When hole transport in Ga5O7(OH) (P63mc, hexagonal) is calculated with HSE06 with spin–orbit coupling, the Seebeck coefficient at 300 K (doping 1e+18 per cm³) is 733 μV/K, the Seebeck coefficient at 300 K (doping 1e+19 per cm³) is 534 μV/K, the Seebeck coefficient at 300 K (doping 1e+20 per cm³) is 337 μV/K and the Seebeck coefficient at 300 K (doping 1e+21 per cm³) is 150 μV/K.
When electrons in Sc2Te3 (C2/m) is calculated with r2SCAN with spin–orbit coupling (remark: The undoped crystal's own electrons and holes change the coefficient by 10 μV/K or more up to 10²⁰ per cm³ at 300 K, up to 10²⁰ at 600 K and up to 10²⁰ at 900 K, and the second set's often at heavier doping and lower temperature too. Those values hang on the overlap, and on giving electrons and holes the same relaxation time. r2SCAN can close a real gap. HSE06 gives these bands a gap of 0.22 eV), the Seebeck coefficient at 300 K (doping 1e+18 per cm³) is -22 μV/K, the Seebeck coefficient at 300 K (doping 1e+19 per cm³) is -51 μV/K, the Seebeck coefficient at 300 K (doping 1e+20 per cm³) is -113 μV/K and the Seebeck coefficient at 300 K (doping 1e+21 per cm³) is -30 μV/K.
When conduction electrons in inverse perovskite Sc3AlC is calculated with r2SCAN with spin–orbit coupling (remark: The undoped crystal's own electrons and holes change the coefficient by 10 μV/K or more up to 10²⁰ per cm³ at 300 K, up to 10²¹ at 600 K and up to 10²¹ at 900 K, and the second set's often at heavier doping and lower temperature too. Those values hang on the overlap, and on giving electrons and holes the same relaxation time. r2SCAN can close a real gap. HSE06 gives these bands no gap), the Seebeck coefficient at 300 K (doping 1e+18 per cm³) is -33 μV/K, the Seebeck coefficient at 300 K (doping 1e+19 per cm³) is -34 μV/K, the Seebeck coefficient at 300 K (doping 1e+20 per cm³) is -41 μV/K and the Seebeck coefficient at 300 K (doping 1e+21 per cm³) is -34 μV/K.
When electrons in LiBaAlF6 (P21/c) is calculated with HSE06 with spin–orbit coupling, the Seebeck coefficient at 300 K (doping 1e+18 per cm³) is -420 μV/K, the Seebeck coefficient at 300 K (doping 1e+19 per cm³) is -227 μV/K and the Seebeck coefficient at 300 K (doping 1e+20 per cm³) is -75 μV/K.
We ran HSE06 with spin–orbit coupling on conduction electrons in BaPdO3 (P63mc, hexagonal) and found that its Seebeck coefficient at 300 K (doping 1e+18 per cm³) is -704 μV/K, its Seebeck coefficient at 300 K (doping 1e+19 per cm³) is -506 μV/K, its Seebeck coefficient at 300 K (doping 1e+20 per cm³) is -309 μV/K and its Seebeck coefficient at 300 K (doping 1e+21 per cm³) is -127 μV/K.
We ran r2SCAN with spin–orbit coupling on conduction electrons in SbO2 (Pnna, orthorhombic) and found that its Seebeck coefficient at 300 K (doping 1e+18 per cm³) is -528 μV/K, its Seebeck coefficient at 300 K (doping 1e+19 per cm³) is -331 μV/K, its Seebeck coefficient at 300 K (doping 1e+20 per cm³) is -146 μV/K and its Seebeck coefficient at 300 K (doping 1e+21 per cm³) is -34 μV/K.
We ran r2SCAN with spin–orbit coupling on hole transport in Sr3Ca2Si2N6 (C2/c, monoclinic) and found that its Seebeck coefficient at 300 K (doping 1e+18 per cm³) is 562 μV/K, its Seebeck coefficient at 300 K (doping 1e+19 per cm³) is 365 μV/K, its Seebeck coefficient at 300 K (doping 1e+20 per cm³) is 178 μV/K and its Seebeck coefficient at 300 K (doping 1e+21 per cm³) is 62 μV/K.
We ran r2SCAN with spin–orbit coupling on hole transport in NiAs-type MgSe (P63/mmc, hexagonal) and found that its Seebeck coefficient at 300 K (doping 1e+18 per cm³) is 520 μV/K, its Seebeck coefficient at 300 K (doping 1e+19 per cm³) is 328 μV/K, its Seebeck coefficient at 300 K (doping 1e+20 per cm³) is 173 μV/K and its Seebeck coefficient at 300 K (doping 1e+21 per cm³) is 59 μV/K.
When hole transport in Ca2ZrSnO6 (R3, rhombohedral) is calculated with HSE06 with spin–orbit coupling (remark: The holes are so heavy that they may hop rather than move in bands, which the calculation assumes), the Seebeck coefficient at 300 K (doping 1e+18 per cm³) is 815 μV/K, the Seebeck coefficient at 300 K (doping 1e+19 per cm³) is 616 μV/K, the Seebeck coefficient at 300 K (doping 1e+20 per cm³) is 418 μV/K and the Seebeck coefficient at 300 K (doping 1e+21 per cm³) is 223 μV/K.
When conduction electrons in ordered In0.875Ga0.125P (F-43m, cubic) is calculated with r2SCAN with spin–orbit coupling, the Seebeck coefficient at 300 K (doping 1e+18 per cm³) is -198 μV/K and the Seebeck coefficient at 300 K (doping 1e+19 per cm³) is -66 μV/K.
We ran HSE06 with spin–orbit coupling on hole transport in ordered Ga0.5Al0.5F3 (R-3, rhombohedral) (remark: The holes are so heavy that they may hop rather than move in bands, which the calculation assumes) and found that its Seebeck coefficient at 300 K (doping 1e+18 per cm³) is 835 μV/K, its Seebeck coefficient at 300 K (doping 1e+19 per cm³) is 636 μV/K, its Seebeck coefficient at 300 K (doping 1e+20 per cm³) is 439 μV/K and its Seebeck coefficient at 300 K (doping 1e+21 per cm³) is 246 μV/K.
When conduction electrons in PdSO3 (P21/m, monoclinic) is calculated with HSE06 with spin–orbit coupling, the Seebeck coefficient at 300 K (doping 1e+18 per cm³) is -539 μV/K, the Seebeck coefficient at 300 K (doping 1e+19 per cm³) is -341 μV/K, the Seebeck coefficient at 300 K (doping 1e+20 per cm³) is -151 μV/K and the Seebeck coefficient at 300 K (doping 1e+21 per cm³) is -30 μV/K.
When conduction electrons in orthorhombic SiSe2 (Ibam, orthorhombic) is calculated with HSE06 with spin–orbit coupling, the Seebeck coefficient at 300 K (doping 1e+18 per cm³) is -452 μV/K, the Seebeck coefficient at 300 K (doping 1e+19 per cm³) is -258 μV/K, the Seebeck coefficient at 300 K (doping 1e+20 per cm³) is -96 μV/K and the Seebeck coefficient at 300 K (doping 1e+21 per cm³) is -28 μV/K.
We ran r2SCAN with spin–orbit coupling on holes in Rb2SiS3 (C2/m) and found that its Seebeck coefficient at 300 K (doping 1e+18 per cm³) is 682 μV/K, its Seebeck coefficient at 300 K (doping 1e+19 per cm³) is 485 μV/K, its Seebeck coefficient at 300 K (doping 1e+20 per cm³) is 293 μV/K and its Seebeck coefficient at 300 K (doping 1e+21 per cm³) is 123 μV/K.
When conduction electrons in BaAu2SnSe3S (P1, triclinic) is calculated with HSE06 with spin–orbit coupling, the Seebeck coefficient at 300 K (doping 1e+18 per cm³) is -386 μV/K, the Seebeck coefficient at 300 K (doping 1e+19 per cm³) is -203 μV/K, the Seebeck coefficient at 300 K (doping 1e+20 per cm³) is -89 μV/K and the Seebeck coefficient at 300 K (doping 1e+21 per cm³) is -53 μV/K.
We ran r2SCAN with spin–orbit coupling on electrons in scheelite-type CaMoO4 (I41/a) and found that its Seebeck coefficient at 300 K (doping 1e+18 per cm³) is -632 μV/K, its Seebeck coefficient at 300 K (doping 1e+19 per cm³) is -435 μV/K, its Seebeck coefficient at 300 K (doping 1e+20 per cm³) is -242 μV/K and its Seebeck coefficient at 300 K (doping 1e+21 per cm³) is -84 μV/K.